Zr2AlC [R3m, No. 160], in the Ti2AlC lattice by HSE12 -> calculated band gap 0.00 eV
Ba2FeTaO6 [Fm-3m] by HSE06 hybrid DFT (remark: not the ground state) -> calculated band gap 2.89 eV